Simulation summary

| Formula | Method | Energy per atom referenced to the R$\bar{3}$m atomic arrangement [meV per atom] |
|---|---|---|
| L10 CoPd | PET-OMat-S (machine-learned potential) | -26.36 |